DFT results

compound	method	ΔHf [eV atom⁻¹]
face-centered cubic elemental rhodium	r2SCAN+rVV10	0.00